Computed values

## BaCa2C3N6 (C2/m)
PBEsol results
average distance between Ca and its 6 nearest neighbours: 2.462 Å
average distance between Ba and its 6 nearest neighbours: 2.754 Å